compound & symmetry & system & functional & remark & apparent carrier concentration from the magnitude of the mean Hall coefficient at 295 K [×10²² cm⁻³] & Hall mobility at 295 K divided by the mean free path in nm [cm²/(V s)] \\
\hline
BSc$_3$Tl & Pm$\bar{3}$m, #221 & at the r2SCAN equilibrium geometry & HSE06 + Boltzmann transport with a constant mean free path & the same calculation in r2SCAN missed its lab check & 1.06 & 3.12 \\
Ba$_5$Pb$_3$ & I4/mcm, #140 & at the r2SCAN equilibrium geometry & LAK + Boltzmann transport with a constant mean free path & the same calculation in r2SCAN missed its lab check; the structure isn't fully relaxed; so anisotropic that a polycrystal's value can lie far from the mean & 0.242 & 2.21 \\
ScBe5 & P6/mmm & r2SCAN structure & LAK + Boltzmann transport with a constant mean free path & the same calculation in r2SCAN missed its lab check & 3.89 & 1.36 \\
Br$_6$Rb$_2$Sb & Fm$\bar{3}$m, #225 & at the r2SCAN equilibrium geometry & LAK + Boltzmann transport with a constant mean free path & the same calculation in r2SCAN missed its lab check; without dispersion, so weakly bound layers or chains may lie too far apart & 1.03 & 0.934 \\
Ga$_2$PdY & Cmcm, #63 & r2SCAN-optimized geometry with lattice parameters a < c < b & r2SCAN + Boltzmann transport with a constant mean free path & this method missed its lab check & 1.49 & 2.64 \\
CaGe$_2$Li & Pnma, #62 & r²SCAN geometry, b < a < c setting & HSE06 + Boltzmann transport with a constant mean free path & the same calculation in r2SCAN missed its lab check; so anisotropic that a polycrystal's value can lie far from the mean & 0.818 & 2.59 \\
Y3InC & Pm-3m & r2SCAN structure & HSE06 + Boltzmann transport with a constant mean free path & the same calculation in r2SCAN missed its lab check; its Fermi surface is small, so slight doping could change this greatly & 0.0310 & 7.98 \\
alpha-ThSi2-type Ge$_2$La & - & at the r2SCAN equilibrium geometry & PBEsol + Boltzmann transport with a constant mean free path & the same calculation in r2SCAN missed its lab check & 0.921 & 3.58 \\
AlC$_2$Ta$_3$ & P6$_3$/mmc, #194 & at the r2SCAN equilibrium geometry & r2SCAN + SOC + Boltzmann transport with a constant mean free path & the same calculation in r2SCAN missed its lab check & 0.222 & 2.40 \\
TiRuP & P-62m & r2SCAN structure & LAK + Boltzmann transport with a constant mean free path & the same calculation in r2SCAN missed its lab check; so anisotropic that a polycrystal's value can lie far from the mean & 1.63 & 2.49 \\
Hf$_3$P$_2$ & Pnma, #62 & r2SCAN-optimized geometry with lattice parameters b < c < a & LAK + Boltzmann transport with a constant mean free path & the same calculation in r2SCAN missed its lab check & 0.513 & 4.31 \\
Pd3Be & Cmcm & r2SCAN structure, axes a < c < b & r2SCAN + Boltzmann transport with a constant mean free path & this method missed its lab check & 3.66 & 1.43 \\
Pt$_2$Si$_3$ & P6$_3$/mmc, #194 & at the r2SCAN equilibrium geometry & LAK + Boltzmann transport with a constant mean free path & the same calculation in r2SCAN missed its lab check & 3.64 & 1.28 \\
Sb$_2$Ti & I4/mcm, #140 & at the r2SCAN equilibrium geometry & LAK + Boltzmann transport with a constant mean free path & the same calculation in r2SCAN missed its lab check & 0.165 & 5.32 \\
Al$_2$Zr$_3$ & P4$_2$/mnm, #136 & at the r2SCAN equilibrium geometry & r2SCAN + SOC + Boltzmann transport with a constant mean free path & the same calculation in r2SCAN missed its lab check; so anisotropic that a polycrystal's value can lie far from the mean & 2.80 & 1.31 \\
BaSi$_2$ & P6/mmm, #191 & at the r2SCAN equilibrium geometry & LAK + Boltzmann transport with a constant mean free path & the same calculation in r2SCAN missed its lab check; the lattice has imaginary phonons at 295 K in one or more functionals; so anisotropic that a polycrystal's value can lie far from the mean & 5.22 & 0.918 \\